First-principles data

monoclinic Al5Y4Si2 (No. 10) by DFT (r2SCAN) => avg. Bader charge (Y) 1.51 e, avg. Bader charge (Al) -0.43 e, avg. Bader charge (Si) -1.94 e
Fe2RhIr (P4/mmm) by DFT (r2SCAN) => Im ε_inter at ħω = 3 eV 27, Im ε_inter at ħω = 5 eV 6.4